Simulation summary

1. O replacing N in the TaN(001)/m-HfO$_2$(001)/TaN(001) MIM stack, N = 7.5×10¹³ cm⁻², inside the electrode at 4.3 Å from interface 1, first shell of 6 Ta: LAK (remark: one site in one model; includes a wider rearrangement of the stack; not checked against measurements) formation energy at the electrode's Fermi level (against O2 molecules and N2 molecules) -1.18 eV
2. SiH$_2$I* → SiH$_2$* + I* step on the Si-terminated RhSi(011) slab (MnP prototype, axes b < a < c): harmonic transition-state theory on RPBE//rev-vdW-DF2 log10 of the forward rate constant in s⁻¹ (200 °C) 11.6, log10 of the forward rate constant in s⁻¹ (300 °C) 11.8, log10 of the forward rate constant in s⁻¹ (400 °C) 11.9, log10 of the backward rate constant in s⁻¹ (300 °C, per site at unit coverages) 12.4
3. Si0.5Ge0.5(100)-(2×1), with one H on each dimer atom, reaction Si-H* + Ge2H6 → Si-GeH2(GeH3)* + H2, 1.22 nm² cell, gas at 10 Pa: transition-state theory on r2SCAN+rVV10 (remark: this method missed its lab check on sticking probabilities; one random arrangement of the alloy; with estimated vibrations) log10 of the net rate per site in s⁻¹, ignoring competing reactions (150 °C) -21.6, log10 of the net rate per site in s⁻¹, ignoring competing reactions (250 °C) -17.3, log10 of the net rate per site in s⁻¹, ignoring competing reactions (350 °C) -14.4, log10 of the net rate per site in s⁻¹, ignoring competing reactions (450 °C) -12.3
4. Mo (110), bare, MoOF4 adsorbed on a full inhibitor layer of (dimethylamino)trimethylsilane (bound by SiMe3(NMe2) → SiC5H14N* + ½ H2; 2.0 per nm²), surface cell area 1.54 nm²: transition-state theory on optB88-vdW//r2SCAN+rVV10 (remark: not checked against measurements; the inhibitors move aside, over an unknown barrier; with estimated vibrations) Arrhenius activation energy of molecular desorption (400 °C) 3.05 eV, log10 of the rate constant of molecular desorption in s⁻¹ (250 °C) -12.2, log10 of the rate constant of molecular desorption in s⁻¹ (400 °C) -5.6, log10 of the rate constant of molecular desorption in s⁻¹ (550 °C) -1.5
5. Ga-doped wurtzite Al$_{0.75}$Sc$_{0.25}$N with Ga on 8.33% of cation sites, (0001)-oriented film at 0% biaxial strain, single Al$_{32}$Sc$_{12}$Ga$_4$N$_{48}$ special quasirandom structure: r2SCAN+rVV10 (remark: not checked against measurements) static permittivity perpendicular to c (at fixed strain) 9.20, static permittivity along c (at fixed strain) 11.97
6. amorphous InGaZnO$_4$ with a low mass density of 4.75 g cm⁻³, O atom (bonded to 1 Ga and 2 Zn at 1.81 to 1.92 Å) (the higher in coupling of 2 such), defect-free quenched configuration #4: r2SCAN with semicore states (remark: such values missed their lab check; a learned potential made the glass) quadrupole coupling C_Q of ¹⁷O 4.84 MHz
7. hexagonal NbSi$_2$ [P6$_2$22], substitutional Nb on the Si sublattice paired with a single Si vacancy: RPBE (remark: not checked against measurements) binding energy (positive if they attract) (Si vacancy and Nb on Si's site) 1.44 eV
8. wurtzite GaN with Be on 4.17% of the cation sites and O on 4.17% of the anion sites, no applied stress, one quasirandom Ga$_{46}$Be$_2$N$_{46}$O$_2$ supercell, single-domain homogeneous reversal by way of the h-BN-type structure: r2SCAN+rVV10 (remark: not checked against measurements) switching barrier 465.4 meV per formula unit, energy of the reversed state relative to the start, with the dopants left in place 0.9 meV per formula unit, spontaneous polarization (half the charge switched along c) 133.4 μC/cm²
9. intermediate of the gas-phase addition Ta((CH3)3CN)(N(CH3)2)3 + BH3 → TaH(BH2NC(CH3)3)(N(CH3)2)3, spin singlet, original and newly formed bonds coexisting: ωB97X-D3(BJ) B-H distance (bond that the reaction breaks) 1.27 Å, B-H Mayer bond order (bond that the reaction breaks) 0.67, Ta-H distance (bond that the reaction forms) 2.10 Å, Ta-H Mayer bond order (bond that the reaction forms) 0.28, B-N distance (bond that the reaction forms) 1.56 Å, B-N Mayer bond order (bond that the reaction forms) 0.66
10. rock-salt YS [Fm-3m], r2SCAN structure: r2SCAN with spin–orbit coupling + Boltzmann transport with a constant mean free path (remark: not checked against measurements) transverse orbital magnetoresistance Δρ/ρ (averaged over three axes, with field times mean free path at 100 T nm) 0.52 %, transverse orbital magnetoresistance Δρ/ρ (averaged over three axes, with field times mean free path at 1000 T nm) 10 %, longitudinal orbital magnetoresistance Δρ/ρ (averaged over three axes, with field times mean free path at 100 T nm) 0.27 %, longitudinal orbital magnetoresistance Δρ/ρ (averaged over three axes, with field times mean free path at 1000 T nm) 2.4 %
11. orthorhombic Ba$_2$Pd$_5$Ge$_4$ [Cmce], r2SCAN cell and atomic positions, with b > a > c: PBEsol + Boltzmann transport with a constant mean free path (remark: the same calculation in r2SCAN missed its lab check; so anisotropic that a polycrystal's value can lie far from the mean) apparent carrier density from the size of the mean Hall coefficient at 295 K 3.54 ×10²² cm⁻³, Hall mobility at 295 K per nm of mean free path 0.617 cm²/(V s)
12. BH$_2$N(C(CH$_3$)(NCH$_3$))(CH$_3$) on a (10$\bar{1}$5)-oriented Ru surface: detailed balance with unit sticking on RPBE//rev-vdW-DF2 (remark: the same calculation in rev-vdW-DF2 missed its lab check on binding energies) log10 of the desorption rate constant in s⁻¹ (200 °C) 3.6, log10 of the desorption rate constant in s⁻¹ (300 °C) 6.5, log10 of the desorption rate constant in s⁻¹ (400 °C) 8.5
13. an As dangling bond (backed by one Al, one Ga and one In) with added F near the interface of Al2O3 on As-terminated In0.5Ga0.5As(001), 0.8 Å into the In0.5Ga0.5As from interface 2, the lower As-terminated (001) face of In0.5Ga0.5As against Al2O3: HISS (remark: one site in one model; one charge is only metastable; a lower structure may be missing; the passivant doesn't stay bonded at the defect; the defect moves or rebonds away from this site; a nearby site is lower; a lower state of another sort isn't counted; the same calculation in HSE06 missed its lab check) transition level above valence band of In0.5Ga0.5As (0/-1) -0.57 eV
14. interstitial H near SiO$_2$-covered polar faces of GaN, SiO$_2$ side of interface 2 between N-polar GaN(000$\bar{1}$) and amorphous SiO$_2$, depth 0.1 Å, coordinated by 1 N in the +1 charge state and 1 Si in the -1 state: r2SCAN (remark: one site in one model; one charge is only metastable; the H stays a proton, with its electrons on the stack's own atoms; the same calculation in HSE06 missed its lab check) transition level above valence band of GaN (+1/0) 3.34 eV
15. gas-phase dissociative electron attachment e⁻ + SnH3(vinyl) → SnH2(vinyl) + H⁻: r2SCAN-D4//ωB97X-D3(BJ) (remark: not checked against measurements) thermochemical threshold energy at 0 K 2.37 eV
16. Y in place of Hf paired with a vacancy of O at the 180° domain wall on (110) in polar orthorhombic (Pca21) Hf0.5Zr0.5O2, with the tetragonal pattern reversed and the polar layers in register, cations ordered in planes that alternate along c, charge +1, defect at (0, 0, 0) and (0.25, -0.25, -0.25) of the non-polar parent's cell, 3-fold O site, one defect per 74 Å² of wall, wall moving with oxygen crossing the cation plane: r2SCAN on r2SCAN+rVV10 geometries (remark: not checked against measurements; the defect changes its form as the wall passes; a layer can be half reversed, so the wall's places are only nominal; the wall slides freely from some places; depends on the cell's width; uncorrected for its images' field, which can attract the wall) highest overall climb for the wall to pass the defect (easier direction) 1.082 eV, highest overall climb for the wall to pass the defect (harder direction) 1.341 eV
17. hydroxylated monoclinic HfO2(-111), with 2.3 terminal OH and 2.3 bridging OH per nm², band of the O-H stretch of hydrogen-bonded OH bonded to two Hf (the higher in wavenumber of 2 such; one mode per cell) at the reacting site before the step (O)2HfCl2* + H2O → (O)2HfCl(OH)* + HCl (earlier: HfCl4 binds at O-H and loses Cl as HCl, then the grafted group loses Cl as HCl to another O-H), 1.3 nm² cell: PBEsol (remark: not checked against measurements) infrared intensity (per cell, field normal to the surface) 20 km/mol
18. gas-phase reaction CH3CH2SH + Si(O)(OSiH3)3 → CH3CHSH + Si(OH)(OSiH3)3, second reactant: a molecular model of a non-bridging oxygen, which is an Si-O radical; surface modeled: silica: collision theory for hard spheres 5 Å across (remark: not checked against measurements; no saddle was found, and the real rate may be far lower; a second search found a slower path, over a saddle) log10 of an upper bound on the rate constant in cm³ molecule⁻¹ s⁻¹ (100 °C, high-pressure limit) -9.5, log10 of an upper bound on the rate constant in cm³ molecule⁻¹ s⁻¹ (200 °C, high-pressure limit) -9.4, log10 of an upper bound on the rate constant in cm³ molecule⁻¹ s⁻¹ (300 °C, high-pressure limit) -9.4, log10 of an upper bound on the rate constant in cm³ molecule⁻¹ s⁻¹ (400 °C, high-pressure limit) -9.4
19. tetragonal CuAl$_2$ [I4/mcm], F$_\text{i}$ migration, highest-lying saddle-point configuration for fluorine migration in the [001] direction, 4-fold coordinated by aluminum: r2SCAN Bader charge of F -1.07 e, Bader volume of F 11.6 Å³
20. alpha-Al2O3 [R-3c], interstitial O next to interstitial O, charge -1, spin 1/2, about C1 symmetry, nucleus: O with 4 Al at 1.81 to 2.03 Å, 4.05 Å from the atom with the most spin: DD-PBE0 on HSE06 geometries (remark: this charge is never the stable one) isotropic ¹⁷O hyperfine coupling a -24.7 MHz, axial ¹⁷O hyperfine coupling b (A∥ = a + 2b) -6.32 MHz, quadrupole coupling eQVzz/h of ¹⁷O 1.97 MHz, net spin on the atom (in its Voronoi cell) 0.034 electrons
21. gas-phase reaction TiCp(OMe)3 + H2 → TiH(OMe)3 + CpH: PBE0-D3(BJ) magnitude of the transition state's imaginary frequency 998 cm-1, H-H distance in the transition state (breaking bond) 1.146 Å, Ti-C distance in the transition state (breaking bond) 3.123 Å, C-H distance in the transition state (forming bond) 1.320 Å, Ti-H distance in the transition state (forming bond) 1.802 Å
22. bare (110)-oriented tungsten surface, Hf atom (in C6H18HfN3; bonded to 3 N, and to 2 W of the surface) of the adsorbed product of the step Hf(NMe2)4 → Hf(NMe2)3* + NMe2*, 0.88 nm⁻² coverage: PBEsol ΔSCF on r2SCAN+rVV10 geometries (remark: its lab check passed, but had no case like this; its calibration, in a metal, may not carry over; the product may have lower forms; less sure for a transition metal in a compound) core-level Hf 4f7/2 binding energy (from the Fermi level, calibrated to one measured line) 14.71 eV
23. NH$_2$/H-terminated Si(100)-(2×1) (one of each per dimer, all NH$_2$ on the same side of the dimer row), Al atom (bonded to 2 C and Cl, and to N of the surface) of intact adsorbed AlMe2Cl, 0.85 nm⁻² coverage: HSE06 ΔSCF on r2SCAN+rVV10 geometries (remark: not checked against measurements) core-level Al 2p3/2 binding-energy shift (relative to Al bonded to 2 C and Cl in gaseous AlMe2Cl) -3.14 eV
24. SrTiO$_3$ perovskite (2 Ta_Ti + 1 Sr vacancy per 8 f.u.), most stable configuration found, fully relaxed, P2 symmetry, pseudocubic a ≤ b ≤ c: r2SCAN+rVV10 (remark: this method missed its lab check; the cell is polar, so this may be a frozen ferroelectric's response; omits the quantum motion that keeps real SrTiO3 non-polar) soft-mode frequency along a 75 cm-1, soft-mode frequency along b 64 cm-1, soft-mode frequency along c 162 cm-1, soft-mode share of the ionic permittivity along a 0.71, soft-mode share of the ionic permittivity along b 0.18, soft-mode share of the ionic permittivity along c 0.21
25. the gas-phase reaction SiMe3(NEtMe) → SiMe3(NHMe) + C2H4: PBE0-D3(BJ) (remark: not checked against measurements) reaction enthalpy at 298 K 89.0 kJ/mol, reaction entropy at 298 K and 1 bar 172 J/(mol K)
26. 4H-SiC, F incorporated on the C sublattice, 4H polytype, charge 0, Cs symmetry, local vibrational mode: the only one, mainly a stretch of Si-F, in a phonon gap: r2SCAN (remark: its lab check passed, but had no case like this) harmonic wavenumber 678 cm-1, harmonic wavenumber (³⁰Si in place of ²⁸Si at a Si 1.65 Å from the defect's F) 669 cm-1
27. gaseous BiMeCl2: PBE0-D3(BJ) Bi-C distance (centre to ligand) 2.228 Å, Bi-Cl distance (centre to ligand) 2.442 Å, intrinsic atomic orbital charge on the central Bi 1.03 e, Bader charge on the central Bi 1.36 e
28. In_i in a-SiCN:H ([H] = 39 at.%), q = 0, ensemble mean over amorphous models, lowest-energy site in each: r2SCAN (remark: the glass is a bond-switching model) Bader charge of In 0.26 e, net spin moment 1 μB
29. dried a-SiO$_2$ slab with a free OH coverage of 1.4 nm⁻² and strained Si exposed at the surface, intact adsorbed HNMe2, 0.69 nm⁻² coverage: r2SCAN on r2SCAN+rVV10 geometries (remark: one small patch, and a learned potential made the glass; the surface is metastable, as it has a lower form) shift of the vacuum level by the adsorbate (relative to the adsorbate-free surface) -1.11 eV
30. S⁻ + Rh channel in DEA to gaseous RhS: ωB97M-V//ωB97X-D3(BJ) (remark: not checked against measurements; a ground state's spin is unsure; an atom's spin-orbit lowering may be too small) thermochemical threshold energy at 0 K 1.44 eV
31. Si substituting for Co at the Σ9 (221)[1-10] symmetric tilt grain boundary in fluorite CoSi2, a single antisite in a boundary cell of area 1.27 nm²: RPBE (remark: not checked against measurements) Rice-Wang change in the work of separation per antisite atom (negative if embrittling) (antisite atom at its most stable site on either fracture surface) -1.08 eV
32. N substituting for the C atom at a dangling-bond site (three Si back bonds) near the interface between SiO$_2$ and the polar faces of 4H-SiC, 1.0 Å from the SiO$_2$/4H-SiC(000$\bar{1}$) C-face interface (interface 2), on the 4H-SiC side: r2SCAN (remark: one site in one model; not checked against measurements) passivation reaction energy (negative if exothermic) exchanging atoms with N2 molecules and graphite (Fermi level at mid-gap of 4H-SiC) -3.26 eV